Simulation summary

* Zn$_{2}$Mg$_{2}$CsAs$_{3}$ (P$\bar{4}$m2), neutral point defect V$_\text{Mg}$, relative to the pure elements, supercell of 32 atoms: r²SCAN+D3(BJ)-ATM ΔE$_{f}$ 2.85 eV
* In$_{5}$CuS$_{4}$Se$_{4}$ (P$\bar{4}$2m), neutral point defect V$_\text{In}$ (next to 2 S and 2 Se), relative to the pure elements, supercell of 28 atoms: PBEsol ΔE$_{f}$ 3.70 eV
* In2TeS (Pmn21), neutral S-on-In antisite (next to 1 In, 1 S and 2 Te), 32-atom cell, from the pure elements: HSE06 (remark: doubtful: it includes the strain energy of another functional's geometry) ΔE$_{f}$ 2.34 eV
* Al$_{4}$Au$_{3}$Sr$_{2}$Sb (P$\bar{4}$m2), neutral point defect V$_\text{Sr}$, relative to the pure elements, supercell of 30 atoms: HSE06 (remark: doubtful: it includes the strain energy of another functional's geometry) ΔE$_{f}$ 2.96 eV